Computed values

HSE06 gives a freestanding sheet of SnSSe an E_vac − E_VBM of 6.66 eV. PBE0@PBE gives a freestanding sheet of Sn3S4Se2 (remark: doubtful) an E_vac − E_VBM of 6.97 eV. LDA gives a freestanding sheet of Bi2S3 (bismuth sulfide) an E_vac − E_VBM of 6.54 eV. LDA gives a freestanding sheet of Sb4S3SeTe2 (+4% uniaxial strain along a shortest lattice vector) (remark: doubtful) an E_vac − E_VBM of 5.41 eV. PBE+D3 predicts that a freestanding sheet of Sb4Ga2Se6Te3 (+4% biaxial strain in its plane) (remark: doubtful) has an E_vac − E_VBM of 4.90 eV. PBE+SOC gives a freestanding sheet of Sb2S3 an E_vac − E_VBM of 5.90 eV. WC predicts that a freestanding sheet of AsI3 (+1% biaxial strain in its plane) has an E_vac − E_VBM of 6.19 eV. LDA gives a sheet of ZrSn3S8 an E_vac − E_VBM of 6.80 eV. PBEsol gives a sheet of SbScSeTe2 (remark: doubtful) an E_vac − E_VBM of 4.31 eV. PBEsol predicts that a sheet of TlI has an E_vac − E_VBM of 5.14 eV. SCAN predicts that a freestanding sheet of ordered WS0.5Se1.5 (+1% uniaxial strain in its plane, at right angles to a shortest lattice vector) (remark: doubtful) has an E_vac − E_VBM of 5.31 eV. LDA predicts that a freestanding sheet of ordered In0.5Ga0.5Se (-1.6% uniaxial strain in its plane, at right angles to a shortest lattice vector) (remark: doubtful) has an E_vac − E_VBM of 6.08 eV.